Formula, Symmetry, System, Functional, Remark, Result
reaction Ru(C2H5)Cp(CO)2* → Ru(CH3CH)Cp(CO)2* + H* on Ru(10-11), -, -, r²SCAN+rVV10//rev-vdW-DF2, this method puts whole depositions too far uphill, ΔE of reaction with adsorbates at infinite separation -1.43 eV
aqueous [Au(OH)(H2O)], -, "linear, singlet", B3LYP-D4/C-PCM with no outer waters, -, O-H bond distance (most positive H) 0.974 angstrom; ZPVE 98.1 kJ mol⁻¹; coordination number of the Au center 2
neutral H atom interacting with a neutral Pd atom in vacuum, -, "lowest state identified, spin-unrestricted SCF", scalar-relativistic r²SCAN, -, net number of unpaired spins at a separation of 0.05 Å 1; net number of unpaired spins at a separation of 0.07 Å 1; net number of unpaired spins at a separation of 0.1 Å 1; net number of unpaired spins at a separation of 0.125 Å 1; net number of unpaired spins at a separation of 0.15 Å 1; net number of unpaired spins at a separation of 0.2 Å 1
β-Si3N4(0001) terminated with 6.0 NH2 and 6.0 NH groups per nm², -, "reaction N-H* + SiMe3(NHSiMe3) → N-SiMe2(NHSiMe3)* + CH4 (first ligand exchange), simulation cell of area 1.50 nm²", r²SCAN+rVV10, -, vacuum-referenced highest occupied level of the unreacted slab -4.24 eV; slab LUMO energy relative to vacuum before the reaction step -0.54 eV; change in the supercell dipole moment along the outward surface normal from the pre-reaction surface to the TS -0.57 e Å
amorphous SiO2 with 2.1 OSiMe3 and 2.1 OH per nm², -, "F atom (bonded to Si of the surface) of reacted MoF6 (split into CH3F5Mo (with CH3 from the slab, with no bond to the surface) and F (on Si)), coverage 0.69 per nm²", r²SCAN ΔSCF on r²SCAN+rVV10 geometries, "its lab check passed, but had no case like this; one small patch, and a learned potential made the glass; the surface is metastable, as it has a lower form; other products may be lower", fluorine 1s ionisation energy referred to the adsorbate-free surface's vacuum level after calibration against a single measured line 691.64 eV
"1.56 at.% Sb-substituted Si (Fd-3m, impurity density 7.7×10²⁰ cm⁻³)", -, "neutral dopants on a regular lattice, r2SCAN cell of the dopant-free crystal, SOC off", TASK on r²SCAN geometries, not checked against measurements, "VBM shift upon doping, with host-core alignment -0.043 eV; fraction of spectral weight preserved at the valence band edge 99 %; VBM weight on Sb 3.1 %; dopant-induced CB edge shift (host-core reference) -0.075 eV; band-unfolding weight of the CBM state 97 %; Sb share of the CB edge 4.9 %"
clean (0001)-oriented α-Al2O3 surface, -, "C atom (bonded to H, 2 C and Mg; C-C 1.41 to 1.42 Å, C-Mg 2.46 Å; one of 2 alike) of intact adsorbed MgCp2, surface concentration Γ = 0.73 nm⁻²", HSE06 ΔSCF on r²SCAN+rVV10 geometries, "its lab check passed, but had no case like this; partly dissociated, with a bond stretched by over 18%", carbon 1s ionisation energy referred to the adsorbate-free surface's vacuum level after calibration against a single measured line 289.37 eV
cobalt disilicide, Fm-3m, native Co interstitial (Co_{i}), RPBE + dilute-defect thermodynamics, not checked against measurements, low-temperature effective formation energy at exact stoichiometry 0.54 eV
cubic (B1) Al0.75Sc0.25N with 6.25% Mg on the cation sublattice and 2.08% compensating vacancies on the N sublattice, -, "zero external stress, random alloy modelled by one Al33Sc12Mg3N47 SQS", DFT (PBEsol), not checked against measurements, a 4.193 angstrom
non-polar orthorhombic (Pbcn) Hf0.75Zr0.25O2 with uncompensated vacancies on 1.56% of the O sites, -, "zero external stress, random alloy modelled by one Hf24Zr8O63 SQS", HSE06 on r²SCAN+rVV10 geometries, not checked against measurements, energy relative to the polar orthorhombic Pca2_1 phase 31.1 meV per formula unit
dissociation of adsorbed CH3CH2CH2CH2 into adsorbed CH3CH2CH2CH and H on Co(0001), -, -, harmonic transition-state theory on r²SCAN+rVV10//rev-vdW-DF2, the same calculation in rev-vdW-DF2 missed its lab check on barriers, "base-10 logarithm of the forward reaction rate constant in s⁻¹ at 200 °C 5.8; base-10 logarithm of the forward reaction rate constant in s⁻¹ at 300 °C 7.1; base-10 logarithm of the forward reaction rate constant in s⁻¹ at 400 °C 8.1; log10 k_b (s⁻¹ per site, unit coverages) at 300 °C 8.0"
gas-phase reaction Ni(CH2CHCH2)2 + N2H4 → Ni(CH2CHCH2)(NH2NH) + CH3CHCH2, -, -, transition-state theory with Eckart tunneling on ωB97M-V//ωB97X-D3(BJ), this method missed its lab check on rates, base-10 logarithm of the limiting high-pressure rate constant k_∞ in cm³ molecule⁻¹ s⁻¹ at 100 °C -23.8; base-10 logarithm of the limiting high-pressure rate constant k_∞ in cm³ molecule⁻¹ s⁻¹ at 200 °C -21.8; base-10 logarithm of the limiting high-pressure rate constant k_∞ in cm³ molecule⁻¹ s⁻¹ at 300 °C -20.4; base-10 logarithm of the limiting high-pressure rate constant k_∞ in cm³ molecule⁻¹ s⁻¹ at 400 °C -19.4
"aqueous Si(OH)3-OSiH3 + HF reaction (Si–O cleavage, SiO2 cluster model)", -, "1 M etchant, 3 more waters treated explicitly, associative channel", PBE0-D3(BJ)/SMD//B3LYP-D4, "this method missed its lab check; in ωB97M-V/SMD it lies below a neighboring minimum, so is no barrier from that side", "relative free energy of the second transition structure (H transfer) at 25 °C, with the sum of the isolated reactants set to zero 40.1 kJ mol⁻¹; ΔG(TS3, Si–O cleavage) vs. separated reactants at 25 °C 44.7 kJ mol⁻¹"
"hydroxyl-terminated β-Ga2O3(010), 5.8 terminal OH and 5.8 bridging OH per nm²", -, "reaction O-H* + ZnMe2 → O-ZnMe* + CH4 (first ligand exchange), surface supercell of 1.37 nm²", RPBE//r²SCAN+rVV10, r2SCAN+rVV10 missed its lab check on barriers, energy barrier measured from the adsorbed state 0.38 eV; apparent activation energy (TS relative to the separated reactants) 0.64 eV; barrier for the back reaction of the adsorbed products 1.81 eV; overall kinetic barrier for reaction and desorption (largest cumulative climb between any state and a later one) 0.64 eV
excess chlorine atom in a-WSi2, -, "in one cell, at the most stable site, with nearby atoms W 2.40, W 2.47, Si 2.81 Å away", r2SCAN meta-GGA, "a most stable site has a host atom moved to another place, and a lower one may have been missed; a learned potential made the glass", "lowest of the three Cl vibrational frequencies with host atoms fixed 191 cm^-1; median of the three chlorine vibration frequencies in the frozen-host approximation 261 cm^-1; Cl vibrational frequency (frozen host, highest of three modes) 304 cm^-1"
sublimation In2(C6H9F3NO)2(Me)4(s) → In2(C6H9F3NO)2(Me)4(g) (C6H9F3NO has SMILES CC(C)(C)N=C([O-])C(F)(F)F), -, "hypothetical P21/c molecular crystal with the packing of its Al counterpart, primitive cell with Z = 2, disorder represented by an ordered model", PBE0-D4//rev-vdW-DF2, the same calculation in rev-vdW-DF2 missed its lab check on differences between like compounds, electronic sublimation energy (no vibrational corrections) 106.6 kJ mol⁻¹; estimated sublimation enthalpy ΔH_sub at 298 K (static ΔE_sub − 2RT) 101.7 kJ mol⁻¹; static sublimation energy (D4 dispersion term only) 127.4 kJ mol⁻¹
Cu(111) (clean surface), -, "ordered monolayer of the thiol C8H18S (R-SH → RS* + ½ H2, R = octyl), 4.55 molecules per square nanometre, with 1 in the computational cell", rev-vdW-DF2, not checked against measurements, substrate work function before coating 5.07 eV
gas-phase reaction AlH2F → AlF + H2, -, -, PBE0-D3(BJ)//ωB97M-V, the same calculation in ωB97M-V missed its lab check on main-group barriers, ΔH‡ at 298 K for one step 321.5 kJ mol⁻¹
p(2×2) asymmetric-dimer model of clean Si(100), -, "one impact of a neutral 50 eV Ar atom, incident at 75° from the normal, on a line that passes 1.56 Å from Si at the top and 1.55 Å from Si 0.7 Å below the top, slab at 0 K", r²SCAN molecular dynamics, "one trajectory, not a mean", maximum penetration depth of Ar below the topmost surface atom (negative if above it) -1.37 angstrom; smallest projectile–Si internuclear distance during the collision 1.79 angstrom; largest recoil energy imparted to any one silicon atom of the target 3.11 eV
pentatitanium trisilicide, P63/mcm, "randomly distributed substitutional Ti on Si sites, 6.2 defects per 100 lattice sites, i.e. 17% of the Si sublattice, static lattice, directionally averaged", r²SCAN + Kubo-Greenwood on PBEsol geometries, "not checked against measurements; the host has few or slow carriers, so it may be off severalfold", residual (zero-temperature) resistivity 175 uOhm cm; concentration-normalised residual resistivity of the defects 28 μΩ cm per % of sites
one Sb atom filling a single Ir vacancy 0.3 Å beneath the Al/Ir-terminated (110) facet of IrAl, -, Sb does not stay on-site when relaxed, rev-vdW-DF2, -, vertical position of Sb above the clean surface's outermost atoms 1.61 angstrom; Sb offset from the lattice site 2.09 angstrom; nearest-neighbor Sb–Ir distance 2.68 angstrom; nearest-neighbor Sb–Al distance 2.82 angstrom; Bader charge on Sb -0.31 e; maximum displacement of the host atoms 0.14 angstrom
Ti2CN, I41/amd, "H bound to the C vacancy, H neighboring 6 Ti, after a single N hop from its own site to one normally held by C", r2SCAN meta-GGA, "rough, from a coarse k-mesh", defect relaxation volume 0.1 Å³
gas-phase dissociation ZnMe(iBu)⁺ → ZnMe⁺ + iBu, -, -, ωB97M-V//ωB97X-D3(BJ), not checked against measurements, energy of dissociation at 0 K 1.91 eV
"loss of one H atom from adsorbed COOH to the surface, forming CO2* and H*, on Si-terminated Mo5Si3(110)", -, -, rev-vdW-DF2, -, "d_TS(O-H), breaking bond 1.47 angstrom; absolute value of the transition-state imaginary frequency, frozen slab 1109 cm^-1; Q_ads^TS (Bader, net) -1.03 e; ΔZPE‡ (forward) -0.19 eV"